Simulation summary

crystal & symmetry & method & remark & result \\
\hline
IrSbTe & P2$_1$3 & r2SCAN + spin-orbit coupling & The undoped crystal's own electrons and holes change the coefficient by 10 μV/K or more up to 10¹⁸ per cm³ at 900 K, and the second set's often at heavier doping and lower temperature too. Those values hang on the gap, and on giving electrons and holes the same relaxation time. r2SCAN usually makes a gap too narrow. HSE06 gives these bands a gap of 1.22 eV & intrinsic carrier density at 600 K 2.1e+16 per cm³; intrinsic carrier density at 900 K 8.2e+17 per cm³ \\
stannite Cu2ZnGeS4 & I-42m & HSE06 + spin-orbit coupling & - & intrinsic carrier density at 900 K 2e+15 per cm³ \\
SiP & R$\bar{3}$m & HSE06 + spin-orbit coupling & - & intrinsic carrier density at 600 K 2e+15 per cm³; intrinsic carrier density at 900 K 1.3e+17 per cm³ \\
Bi$_3$SbTe$_6$ & R$\bar{3}$m & r2SCAN + spin-orbit coupling & The undoped crystal's own electrons and holes change the coefficient by 10 μV/K or more up to 10¹⁹ per cm³ at 300 K, up to 10²⁰ at 600 K and up to 10²⁰ at 900 K, and the second set's often at heavier doping and lower temperature too. Those values hang on the gap, and on giving electrons and holes the same relaxation time. r2SCAN usually makes a gap too narrow. HSE06 gives these bands a gap of 0.12 eV & intrinsic carrier density at room temperature 1.8e+18 per cm³; intrinsic carrier density at 600 K 1.6e+19 per cm³; intrinsic carrier density at 900 K 4.3e+19 per cm³ \\
CuBiLa$_2$S$_5$ & Pnma & HSE06 + spin-orbit coupling & - & intrinsic carrier density at 900 K 1.4e+16 per cm³ \\
YIr4B4 & P42/n & r2SCAN + spin-orbit coupling & The undoped crystal's own electrons and holes change the coefficient by 10 μV/K or more up to 10²¹ per cm³ at 300 K, up to 10²¹ at 600 K and up to 10²¹ at 900 K, and the second set's often at heavier doping and lower temperature too. Those values hang on the overlap, and on giving electrons and holes the same relaxation time. r2SCAN can close a real gap. HSE06 gives these bands no gap & intrinsic carrier density at room temperature 3.4e+21 per cm³; intrinsic carrier density at 600 K 3.4e+21 per cm³; intrinsic carrier density at 900 K 3.4e+21 per cm³ \\
wurtzite-derived beta-GaCuO$_2$ & - & r2SCAN + spin-orbit coupling & The undoped crystal's own electrons and holes change the coefficient by 10 μV/K or more up to 10²⁰ per cm³ at 600 K and up to 10²¹ at 900 K, and the second set's often at heavier doping and lower temperature too. Those values, of which some even have their sign reversed, hang on the gap, and on giving electrons and holes the same relaxation time. r2SCAN usually makes a gap too narrow. HSE06 gives these bands a gap of 1.53 eV; The holes are so heavy that they may hop rather than move in bands, which the calculation assumes & intrinsic carrier density at room temperature 1e+16 per cm³; intrinsic carrier density at 600 K 4e+18 per cm³; intrinsic carrier density at 900 K 3.4e+19 per cm³ \\
CuAgS & Pnma & r2SCAN + spin-orbit coupling & The undoped crystal's own electrons and holes change the coefficient by 10 μV/K or more up to 10¹⁸ per cm³ at 600 K and up to 10¹⁹ at 900 K, and the second set's often at heavier doping and lower temperature too. Those values, of which some even have their sign reversed, hang on the gap, and on giving electrons and holes the same relaxation time. r2SCAN usually makes a gap too narrow. HSE06 gives these bands a gap of 1.23 eV & intrinsic carrier density at room temperature 1.2e+14 per cm³; intrinsic carrier density at 600 K 2.3e+17 per cm³; intrinsic carrier density at 900 K 4.1e+18 per cm³ \\